We ran HISS+SOC on Hg4SSe2Te in P-4m2 (on the lattice of Cd4SSe2Te) (remark: doubtful: the gap is so narrow that the bands may be crossed or inverted) and found that its calculated minimum direct band gap is 0.073 eV.
We ran HLE16 on Na2GeBr2Cl2 in Cmmm (ε_[010] = +2%, uniaxial) and found that its calculated minimum direct band gap is 3.791 eV.
When α-Bi2SeO5 (+4.5% (001) biaxial strain) is calculated with AK13, the calculated minimum direct band gap is 4.082 eV.
We ran HSE06 hybrid DFT on BeAl2SiN4 in I-42m and found that its calculated minimum direct band gap is 4.710 eV.
When SrLaAuS3 in Cmcm (on the lattice of SrYAuS3) is calculated with DD-r2SCANH+SOC, the calculated minimum direct band gap is 2.759 eV.
When CsKAuP (cesium potassium gold phosphide) in P21/m (external pressure of 4 GPa) is calculated with mBJ, the calculated minimum direct band gap is 1.407 eV.
When B4Al3NP6 in R3m is calculated with HISS, the calculated minimum direct band gap is 1.551 eV.
When Rb4AuI3 (rubidium gold iodide) in Cmmm (external pressure of 2 GPa) is calculated with HSE06 hybrid DFT, the calculated minimum direct band gap is 3.932 eV.
We ran DD-r2SCANH on CH4 in C2/c (external pressure of 8 GPa) and found that its calculated minimum direct band gap is 12.37 eV.
We ran DFT (PBEsol) on Rb2YScSe4 (rubidium yttrium scandium selenide) in P2/m and found that its calculated minimum direct band gap is 1.473 eV.
When LiSrAs (lithium strontium arsenide) in P63/mmc is calculated with HSE06 hybrid DFT, the calculated minimum direct band gap is 1.949 eV.
We ran WC+SOC on BaCu2S2 (barium copper sulfide) in P-3m1 and found that its calculated minimum direct band gap is 0.767 eV. As measured, BaCu2S2 (α, Pnma) has a band gap of 2.3 eV.
We ran HSE03 on MgCd2ZnSe4 (magnesium cadmium zinc selenide) in R3m and found that its calculated minimum direct band gap is 1.655 eV, its mh* (harmonic average over directions) is 0.362 m_e, its G_VRH is 18.47 GPa, its E_VRH is 49.48 GPa, its c11 is 80.06 GPa and its c12 is 38.26 GPa.
When InAl3P3As in Pmm2 is calculated with r2SCAN+D3(BJ), the calculated minimum direct band gap is 1.857 eV.
We ran HISS+SOC on Rb2Ca2SbBi in P4mm (ε_[100] = -3%, uniaxial) and found that its calculated minimum direct band gap is 1.600 eV.
When Ga3PAsSb in Cm is calculated with mBJ, the calculated minimum direct band gap is 1.241 eV.
When SrBr3 (strontium bromide) in P-1 is calculated with GW (G₀W₀@r2SCAN), the calculated minimum direct band gap is 3.812 eV.
When K2CaH3F in Immm (-1% (001) biaxial strain) is calculated with DFT-LDA, the calculated minimum direct band gap is 2.959 eV.
We ran AM05 on BeSO4 in I-4 and found that its calculated minimum direct band gap is 7.242 eV.
When Ca2BeN2 in I4/mmm is calculated with TASK, the calculated minimum direct band gap is 2.490 eV.
We ran GW (G₀W₀@r2SCAN) on KAuS (potassium gold sulfide) in Cmcm and found that its calculated minimum direct band gap is 3.551 eV.
When Ba2CaSe3 (barium calcium selenide) in P-3m1 (with the lattice vectors of Ba2CaTe3) is calculated with GLLB-SC, the calculated minimum direct band gap is 4.535 eV.
We ran WC on 6H-ZnS and found that its calculated minimum direct band gap is 1.984 eV. As measured, ZnS (P63mc) has a band gap of 3.84 eV (6H).
When K2S2O5 in P21/m (-0.75% biaxial strain in the (001) plane) is calculated with HSE06 hybrid DFT, the calculated minimum direct band gap is 4.948 eV, the E_strain is 0.300 meV per atom and the mean in-plane stress σ∥ (positive = tensile) is -0.352 GPa.